Computed values

Q: What does WC give for Cs2Ga2As2O (C2/m)?
A: The CBM effective mass is 0.28 m_e.

Q: What does DFT-r2SCAN give for CrMnSe4 (P2/m)?
A: The DOS within ~0.2 eV of EF is 0.327 states/eV per atom, the spin polarization ratio near the Fermi energy is 49.43 % and the maximum local spin moment is 3.362 Bohr magnetons.

Task: estimate the DFT-HSE06 result for LiLa2TaO6 (R-3).
Answer: calculated Eg (direct) 5.730 eV and direction-averaged hole mass mh (harmonic mean) 1.297 m_e

Q: What does HSE03 give for the (311) surface of PtAg3 (Pm-3m) (7.3 Å film)?
A: The DOS within ~0.2 eV of EF is 0.270 states/eV per atom.

Experimentally, bulk Al2O3 (hR10, R-3c) has a band gap of 8.7 eV (ceramic, >99% purity).
Task: estimate the DFT-HSE06 result for Al2O3 (001) (P21/c) (10.1-Å-thick slab).
Answer: calculated Eg (direct) 4.575 eV

Q: What does r2SCAN+D4 give for Mg3Zn5S5Te3 (P3m1)?
A: The calculated largest gap near EF is 0.864 eV and the calculated energy of the lowest unoccupied state relative to the highest occupied state is 0.864 eV.

Q: What does DFT-r2SCAN give for a thin film exposing the (110) face of TiRu2Si (approx. thickness 15 Å, Pb instead of the outermost Si)?
A: The DOS within ~0.2 eV of EF is 0.411 states/eV per atom.

Q: What does rVV10 give for a nanosheet of ordered PtSe1.5Te0.5 (P2/m) (1 monolayer)?
A: The cleaving energy is 0.61 J m⁻².